Simulation summary

Q: What does r²SCAN give for the (10-11) surface of HfTa2Nb2 (R-3m) (11.7 Å film)?
A: The density of states N(E) averaged over approximately EF ± 0.2 eV is 1.409 states/eV per atom.

Task: estimate the HSE12s result for AgCu4 (P4/nmm, No. 129).
Answer: density of states N(E) averaged over approximately EF ± 0.2 eV 0.223 states/eV per atom

Q: What does rVV10 give for MoTlOCl4 (C2, No. 5)?
A: The cell volume per atom is 23.9 Å³/atom.

Q: What does HISS give for FePd3Cu(100) surface (Cmcm, No. 63) (7.8 Å thin film)?
A: The net magnetic moment μ is 0.79 μ_B/atom.

Task: estimate the r²SCAN result for the (100) surface of V5Ru2 (C2/m) (9.3 Å film).
Answer: surface formation energy 3.37 J/m²

Task: estimate the rVV10 result for a two-dimensional structure of LiTlCl4 (C2/m, No. 12) (number of layers: 1).
Answer: CBM effective mass 0.57 m0

Q: What does HSE06 give for the (100) surface of In4AlAsSb4 (Imm2) (9.0 Å film)?
A: The computed minimum direct energy gap is 1.230 eV.

Task: estimate the HSE06 result for KNaTl2O2 (Cm).
Answer: computed band-gap energy 1.71 eV

Task: estimate the LDA result for Ba2Se3(110) surface (I41md, No. 109) (12.8 Å thin film).
Answer: ionization potential 4.88 eV

Task: estimate the r²SCAN result for a neutral vanadium antisite on the Se site (7-fold site) in V4SbSe8 (I-4m2, No. 119) (supercell size: 26 atoms) (remark: doubtful: a label or description may not fit the structure that was computed).
Answer: density of states N(E) averaged over approximately EF ± 0.4 eV 0.476 states/eV per atom, DOS spin polarization near EF 14.05 %, M_tot per cell 10.43 Bohr magnetons and highest spin moment of any atom 1.851 Bohr magnetons

Task: estimate the PBEsol result for Fe2Co2Ni (I4mm, No. 107).
Answer: cell volume per atom 10.7 Å³/atom

Task: estimate the HSE06 result for VPd2Zn(110) surface (P4/mmm, No. 123) (3.9 Å thin film).
Answer: work function Φ 4.46 eV